{"formula": "Al3GaB2N6", "sg": "Cm", "case": "V_B^{×} defect (site 2 of 2), supercell of 36 atoms", "xc": "LDA", "net μ_spin per cell [μB]": 1, "largest local spin magnetic moment μ_spin [μB]": 0.432}
{"formula": "rutile titanium(IV) oxide", "sg": "P42/mnm", "case": "V_Ti^{×} defect, supercell of 24 atoms", "xc": "r2SCAN", "remark": "doubtful", "net μ_spin per cell [μB]": 4}
{"formula": "β-trisilicon tetranitride", "sg": "P63/m", "case": "Ga_Si defect, 1/12 substitution", "xc": "r2SCAN+rVV10", "remark": "doubtful: the moment doesn't fit the electron count, so bands are partly filled on this k-mesh", "net μ_spin per cell [μB]": 0.770, "largest local spin magnetic moment μ_spin [μB]": 0.169}
{"formula": "β-trilithium antimonide", "case": "V_Sb^{×} defect, supercell of 32 atoms", "xc": "PW91", "remark": "doubtful: the moment doesn't fit the electron count, so bands are partly filled on this k-mesh", "net μ_spin per cell [μB]": 0.845, "largest local spin magnetic moment μ_spin [μB]": 0.006}
{"formula": "Zn2MgO3", "sg": "P3m1", "case": "Cu_Zn defect (site 3 of 4), 25% Cu substitution", "xc": "rSCAN", "remark": "doubtful", "net μ_spin per cell [μB]": 0.989, "largest local spin magnetic moment μ_spin [μB]": 0.622}
{"formula": "TaLi2SbO6", "sg": "R-3", "case": "V_Li^{×} defect, supercell of 40 atoms", "xc": "PBE", "net μ_spin per cell [μB]": 0.999, "largest local spin magnetic moment μ_spin [μB]": 0.108}
{"formula": "Ca2SrBaN2Cl2", "sg": "R3m", "case": "S_Cl defect (next to 3 Ca and 3 Sr), 1/8 substitution", "xc": "PBE", "net μ_spin per cell [μB]": 1, "largest local spin magnetic moment μ_spin [μB]": 0.285}
{"formula": "Al2Ru", "sg": "I4/mmm", "case": "Au_Ru defect, 1/9 substitution", "xc": "WC", "remark": "doubtful: the moment doesn't fit the electron count, so bands are partly filled on this k-mesh", "net μ_spin per cell [μB]": 0.567, "largest local spin magnetic moment μ_spin [μB]": 0.093}
{"formula": "Mg2SnSiO6", "sg": "R3", "case": "B substituting for Si, 1 in 4", "xc": "PBE", "net μ_spin per cell [μB]": 1, "largest local spin magnetic moment μ_spin [μB]": 0.206}
{"formula": "Mo2FeAgO8", "sg": "P2", "case": "Cu_i^{×} defect, supercell of 24 atoms", "xc": "r2SCAN", "remark": "not the ground state", "net μ_spin per cell [μB]": 9, "largest local spin magnetic moment μ_spin [μB]": 3.665}
{"formula": "Al2GaInO6", "sg": "Cm", "case": "V_Al^{×} defect (6-fold site), supercell of 30 atoms", "xc": "LDA", "net μ_spin per cell [μB]": 3, "largest local spin magnetic moment μ_spin [μB]": 0.642}
{"formula": "Al4TeSeS2", "sg": "P3m1", "case": "V_Al^{×} defect (site 1 of 4), supercell of 32 atoms", "xc": "PBE+D3(BJ)", "remark": "doubtful: the moment doesn't fit the electron count, so bands are partly filled on this k-mesh", "net μ_spin per cell [μB]": 0.563, "largest local spin magnetic moment μ_spin [μB]": 0.040}